At the DFT-r2SCAN level, tetragonal BaIn₂P (#129) (wavelength: 633, thickness: 10) shows a CIELAB b* of 8, a CIELAB chroma of 8, a solar-weighted absorptance of a planar surface of 52 %, a visible light transmission (VLT) at 10 nm film thickness of 41 %, a bandwidth of hyperbolic dispersion of 0.15 eV and an absolute reflectance anisotropy between polarizations at 633 nm of 1 points. At the r2SCAN+rVV10 level, rhombohedral Nb₄C₂SCl₂ (#160) (wavelength: 1240, thickness: 10) shows a CIELAB b* of 27, a CIELAB chroma of 29, a solar-weighted absorptance of a planar surface of 43 %, a T_vis (10 nm film) of 35 % and a bandwidth of hyperbolic dispersion of 0.50 eV. At the DFT-r2SCAN level, hexagonal TlNbTe₂ (#187) (wavelength: 633, thickness: 10) shows a CIELAB b* of 3, a CIELAB chroma of 4, a solar-weighted absorptance of a planar surface of 60 %, a visible light transmission (VLT) at 10 nm film thickness of 43 %, a bandwidth of hyperbolic dispersion of 0.18 eV and an absolute reflectance anisotropy between polarizations at 633 nm of 7 points. According to DFT-r2SCAN, Li15Cu8Si6 (P-3) (wavelength: 633, thickness: 10) has a CIELAB b* of 18, a CIELAB chroma of 19, a solar-weighted absorptance of a planar surface of 40 %, a visible light transmission (VLT) at 10 nm film thickness of 37 %, a bandwidth of hyperbolic dispersion of 0.00 eV and an absolute reflectance anisotropy between polarizations at 633 nm of 7 points. At the DFT-PBE level, tetragonal Y₃H₄O₂ (#139) (wavelength: 633, thickness: 10) shows a CIELAB b* of -20, a CIELAB chroma of 20, a solar-weighted absorptance of a planar surface of 71 %, a T_vis (10 nm film) of 93 % and a bandwidth of hyperbolic dispersion of 0.00 eV. According to DFT-PBEsol, SrAgBi2O6 (Cmmm) (wavelength: 633, thickness: 200) has a CIELAB b* of -5, a CIELAB chroma of 6, a solar-weighted absorptance of a planar surface of 75 %, a visible light transmission (VLT) at 200 nm film thickness of 4 %, a bandwidth of hyperbolic dispersion of 0.00 eV and an absolute reflectance anisotropy between polarizations at 633 nm of 6 points. At the DFT-r2SCAN level, trigonal barium pernitride (BaN₂) (#152) (wavelength: 633, thickness: 10) shows a CIELAB b* of 35, a CIELAB chroma of 36, a solar-weighted absorptance of a planar surface of 35 %, a visible light transmission (VLT) at 10 nm film thickness of 94 %, a bandwidth of hyperbolic dispersion of 1.12 eV and an absolute reflectance anisotropy between polarizations at 633 nm of 79 points. According to DFT-r2SCAN, tetragonal Li₂CaBi₂ (#139) (wavelength: 633, thickness: 10) has a CIELAB b* of -19, a CIELAB chroma of 21, a solar-weighted absorptance of a planar surface of 46 %, a T_vis (10 nm film) of 61 % and a bandwidth of hyperbolic dispersion of 1.62 eV. According to DFT-PBEsol, rhombohedral LiCu₃S₈ (#148) (wavelength: 633, thickness: 10) has a CIELAB b* of -24, a CIELAB chroma of 24, a solar-weighted absorptance of a planar surface of 56 %, a visible light transmission (VLT) at 10 nm film thickness of 77 %, a bandwidth of hyperbolic dispersion of 0.00 eV and an absolute reflectance anisotropy between polarizations at 633 nm of 9 points. At the DFT-PBE level, CsCl-type CuBe (wavelength: 800, thickness: 10) shows a CIELAB b* of 21, a CIELAB chroma of 23, a solar-weighted absorptance of a planar surface of 12 %, a T_vis (10 nm film) of 64 % and a bandwidth of hyperbolic dispersion of 0.00 eV. At the DFT-r2SCAN level, tetragonal Sr₄Ti₅P₂O₉ (#127) (wavelength: 555, thickness: 200) shows a CIELAB b* of -7, a CIELAB chroma of 9, a solar-weighted absorptance of a planar surface of 70 %, a visible light transmission (VLT) at 200 nm film thickness of 8 %, a bandwidth of hyperbolic dispersion of 0.06 eV and an absolute reflectance anisotropy between polarizations at 555 nm of 6 points. At the DFT-PBEsol level, cubic LiMgIrGe (#216) (wavelength: 532, thickness: 10) shows a CIELAB b* of -2, a CIELAB chroma of 4, a solar-weighted absorptance of a planar surface of 37 %, a visible light transmission (VLT) at 10 nm film thickness of 40 %, a bandwidth of hyperbolic dispersion of 0.00 eV and an absolute reflectance anisotropy between polarizations at 532 nm of 0 points. At the DFT-PBEsol level, orthorhombic CsHg₂ (#74) (wavelength: 555, thickness: 10) shows a CIELAB b* of -8, a CIELAB chroma of 10, a solar-weighted absorptance of a planar surface of 58 %, a visible light transmission (VLT) at 10 nm film thickness of 43 %, a bandwidth of hyperbolic dispersion of 0.00 eV and an absolute reflectance anisotropy between polarizations at 555 nm of 20 points. According to DFT-PBEsol, tetragonal ThCoSi (#109) (wavelength: 633, thickness: 10) has a CIELAB b* of 3, a CIELAB chroma of 3, a solar-weighted absorptance of a planar surface of 41 %, a visible light transmission (VLT) at 10 nm film thickness of 24 %, a bandwidth of hyperbolic dispersion of 0.00 eV and an absolute reflectance anisotropy between polarizations at 633 nm of 9 points. At the DFT-PBEsol level, cubic MgHfRh₂ (#225) (wavelength: 633, thickness: 10) shows a CIELAB b* of -7, a CIELAB chroma of 8, a solar-weighted absorptance of a planar surface of 41 %, a visible light transmission (VLT) at 10 nm film thickness of 44 %, a bandwidth of hyperbolic dispersion of 0.00 eV and an absolute reflectance anisotropy between polarizations at 633 nm of 0 points. According to DFT-r2SCAN, In4Sn (R-3m) (wavelength: 633, thickness: 10) has a CIELAB b* of -1, a CIELAB chroma of 2, a solar-weighted absorptance of a planar surface of 13 %, a visible light transmission (VLT) at 10 nm film thickness of 12 %, a bandwidth of hyperbolic dispersion of 0.00 eV and an absolute reflectance anisotropy between polarizations at 633 nm of 3 points. According to DFT-r2SCAN, hexagonal ScNbB₄ (#191) (wavelength: 633, thickness: 10) has a CIELAB b* of 3, a CIELAB chroma of 3, a solar-weighted absorptance of a planar surface of 44 %, a visible light transmission (VLT) at 10 nm film thickness of 21 %, a bandwidth of hyperbolic dispersion of 0.00 eV and an absolute reflectance anisotropy between polarizations at 633 nm of 0 points. At the DFT-PBEsol level, hexagonal YCuSi (#194) (wavelength: 633, thickness: 10) shows a CIELAB b* of 11, a CIELAB chroma of 18, a solar-weighted absorptance of a planar surface of 45 %, a visible light transmission (VLT) at 10 nm film thickness of 49 %, a bandwidth of hyperbolic dispersion of 0.09 eV and an absolute reflectance anisotropy between polarizations at 633 nm of 9 points. At the DFT-r2SCAN level, tetragonal SrZnBi₂ (#139) (wavelength: 677, thickness: 10) shows a CIELAB b* of -10, a CIELAB chroma of 11, a solar-weighted absorptance of a planar surface of 48 %, a visible light transmission (VLT) at 10 nm film thickness of 28 %, a bandwidth of hyperbolic dispersion of 1.09 eV and an absolute reflectance anisotropy between polarizations at 677 nm of 12 points. According to DFT-r2SCAN, tetragonal Rh₅Cd₂In₃₇ (#89) (wavelength: 633, thickness: 10) has a CIELAB b* of 1, a CIELAB chroma of 1, a solar-weighted absorptance of a planar surface of 25 %, a visible light transmission (VLT) at 10 nm film thickness of 17 %, a bandwidth of hyperbolic dispersion of 0.00 eV and an absolute reflectance anisotropy between polarizations at 633 nm of 3 points. According to DFT-PBEsol, cubic URu₃C (#221) (wavelength: 633, thickness: 10) has a CIELAB b* of -1, a CIELAB chroma of 2, a solar-weighted absorptance of a planar surface of 42 %, a visible light transmission (VLT) at 10 nm film thickness of 15 %, a bandwidth of hyperbolic dispersion of 0.00 eV and an absolute reflectance anisotropy between polarizations at 633 nm of 0 points. According to DFT-PBEsol, half-Heusler MgPtSb (wavelength: 633, thickness: 10) has a CIELAB b* of -16, a CIELAB chroma of 19, a solar-weighted absorptance of a planar surface of 43 %, a visible light transmission (VLT) at 10 nm film thickness of 62 %, a bandwidth of hyperbolic dispersion of 0.00 eV and an absolute reflectance anisotropy between polarizations at 633 nm of 0 points. According to DFT-PBEsol, hexagonal Sr₂PdSiC₆ (#187) (wavelength: 633, thickness: 10) has a CIELAB b* of 24, a CIELAB chroma of 24, a solar-weighted absorptance of a planar surface of 43 %, a visible light transmission (VLT) at 10 nm film thickness of 64 %, a bandwidth of hyperbolic dispersion of 0.51 eV and an absolute reflectance anisotropy between polarizations at 633 nm of 42 points. According to DFT-PBEsol, tetragonal BaCaNi₄P₄ (#123) (wavelength: 800, thickness: 10) has a CIELAB b* of 9, a CIELAB chroma of 14, a solar-weighted absorptance of a planar surface of 44 %, a visible light transmission (VLT) at 10 nm film thickness of 39 %, a bandwidth of hyperbolic dispersion of 0.00 eV and an absolute reflectance anisotropy between polarizations at 800 nm of 24 points. At the DFT-r2SCAN level, tetragonal Y₄NbTe₅ (#87) (wavelength: 633, thickness: 10) shows a CIELAB b* of 24, a CIELAB chroma of 27, a solar-weighted absorptance of a planar surface of 50 %, a visible light transmission (VLT) at 10 nm film thickness of 65 %, a bandwidth of hyperbolic dispersion of 0.00 eV and an absolute reflectance anisotropy between polarizations at 633 nm of 4 points. According to DFT-PBEsol, orthorhombic MgNiB (#62) (wavelength: 250, thickness: 10) has a CIELAB b* of 14, a CIELAB chroma of 14, a solar-weighted absorptance of a planar surface of 41 %, a visible light transmission (VLT) at 10 nm film thickness of 28 %, a bandwidth of hyperbolic dispersion of 0.00 eV and an absolute reflectance anisotropy between polarizations at 250 nm of 10 points. According to DFT-PBEsol, Sr7NiGe (P-6m2) (wavelength: 633, thickness: 10) has a CIELAB b* of 8, a CIELAB chroma of 8, a solar-weighted absorptance of a planar surface of 36 %, a visible light transmission (VLT) at 10 nm film thickness of 54 %, a bandwidth of hyperbolic dispersion of 0.00 eV and an absolute reflectance anisotropy between polarizations at 633 nm of 7 points. At the DFT-r2SCAN level, monoclinic NbSeS (#8) (wavelength: 550, thickness: 200) shows a CIELAB b* of 23, a CIELAB chroma of 23, a solar-weighted absorptance of a planar surface of 58 %, a visible light transmission (VLT) at 200 nm film thickness of 0.0 %, a bandwidth of hyperbolic dispersion of 0.13 eV and an absolute reflectance anisotropy between polarizations at 550 nm of 38 points. According to DFT-PBEsol, tetragonal HfIrSn₄ (#125) (wavelength: 633, thickness: 10) has a CIELAB b* of -2, a CIELAB chroma of 3, a solar-weighted absorptance of a planar surface of 42 %, a visible light transmission (VLT) at 10 nm film thickness of 21 %, a bandwidth of hyperbolic dispersion of 0.00 eV and an absolute reflectance anisotropy between polarizations at 633 nm of 3 points. According to DFT-PBEsol, MgAgZn (Imma) (wavelength: 350, thickness: 10) has a CIELAB b* of 0.00, a CIELAB chroma of 3, a solar-weighted absorptance of a planar surface of 24 %, a visible light transmission (VLT) at 10 nm film thickness of 23 %, a bandwidth of hyperbolic dispersion of 0.00 eV and an absolute reflectance anisotropy between polarizations at 350 nm of 2 points. According to r2SCAN+rVV10, NdRu2Ir2B4 (P-4) (wavelength: 633, thickness: 10) has a CIELAB b* of 1, a CIELAB chroma of 1, a solar-weighted absorptance of a planar surface of 49 %, a visible light transmission (VLT) at 10 nm film thickness of 21 %, a bandwidth of hyperbolic dispersion of 0.07 eV and an absolute reflectance anisotropy between polarizations at 633 nm of 3 points.